{"formula": "Mg3Ta2Al18", "sg": "Fd-3m", "xc": "DFT-r2SCAN", "colour parameter L*": 85, "CIELAB a*": 2, "b* value": -1, "chroma in the CIE L*a*b* colour space": 2}
{"formula": "Ce4O4S3", "sg": "Pbam", "xc": "DFT-r2SCAN", "colour parameter L*": 61, "CIELAB a*": -1, "b* value": 1, "chroma in the CIE L*a*b* colour space": 1}
{"formula": "Ir2TiAl", "sg": "I4/mmm", "xc": "DFT-r2SCAN", "colour parameter L*": 76, "CIELAB a*": -1, "b* value": -6, "chroma in the CIE L*a*b* colour space": 6}
{"formula": "orthorhombic Ba1 In1 Sb1", "sg": "Pnma", "xc": "r2SCAN+rVV10", "colour parameter L*": 74, "CIELAB a*": -3, "b* value": 1, "chroma in the CIE L*a*b* colour space": 3}
{"formula": "monoclinic Hf1 La2 P4 Zr1", "sg": "P2/m", "xc": "DFT-r2SCAN", "colour parameter L*": 66, "CIELAB a*": -6, "b* value": -2, "chroma in the CIE L*a*b* colour space": 6}
{"formula": "Y2MgRh4Sn3", "sg": "P-4m2", "xc": "DFT-r2SCAN", "colour parameter L*": 78, "CIELAB a*": -5, "b* value": 3, "chroma in the CIE L*a*b* colour space": 6}
{"formula": "tetragonal Cr1 Pd3 Pt4", "sg": "I4/mmm", "xc": "DFT-r2SCAN", "colour parameter L*": 88, "CIELAB a*": 0.00, "b* value": 4, "chroma in the CIE L*a*b* colour space": 4}
{"formula": "cubic Mn2 Ta1 Ti1", "sg": "Fm-3m", "xc": "DFT-r2SCAN", "colour parameter L*": 79, "CIELAB a*": -2, "b* value": -3, "chroma in the CIE L*a*b* colour space": 4}
{"formula": "monoclinic Ag4 Ca3 Mg2", "sg": "C2/m", "xc": "DFT-r2SCAN", "colour parameter L*": 90, "CIELAB a*": -1, "b* value": 0.00, "chroma in the CIE L*a*b* colour space": 1}
{"formula": "tetragonal Au8 Ba1 Zn4", "sg": "I4/mmm", "xc": "DFT-r2SCAN", "colour parameter L*": 90, "CIELAB a*": -2, "b* value": 6, "chroma in the CIE L*a*b* colour space": 6}
{"formula": "monoclinic Ag1 Al6 Ga5", "sg": "C2/m", "xc": "DFT-r2SCAN", "colour parameter L*": 96, "CIELAB a*": 0.00, "b* value": 0.00, "chroma in the CIE L*a*b* colour space": 0.00}
{"formula": "hexagonal Ca1 In2", "sg": "P6_3/mmc", "xc": "DFT-r2SCAN", "colour parameter L*": 86, "CIELAB a*": 0.00, "b* value": 3, "chroma in the CIE L*a*b* colour space": 3}
{"formula": "Ag2BeSnTe4", "sg": "I-42m", "xc": "r2SCAN+rVV10", "colour parameter L*": 61, "CIELAB a*": 0.00, "b* value": -3, "chroma in the CIE L*a*b* colour space": 3}
{"formula": "hexagonal Ag1 Al3 Sc3 Sn2", "sg": "P-62m", "xc": "DFT-r2SCAN", "colour parameter L*": 78, "CIELAB a*": 3, "b* value": 3, "chroma in the CIE L*a*b* colour space": 4}
{"formula": "hexagonal B1 Er1 Ni4", "sg": "P6/mmm", "xc": "DFT-r2SCAN", "colour parameter L*": 83, "CIELAB a*": 0.00, "b* value": 3, "chroma in the CIE L*a*b* colour space": 3}
{"formula": "monoclinic Ba2 Mg1 Sn3", "sg": "Cm", "xc": "DFT-r2SCAN", "colour parameter L*": 74, "CIELAB a*": -2, "b* value": -1, "chroma in the CIE L*a*b* colour space": 2}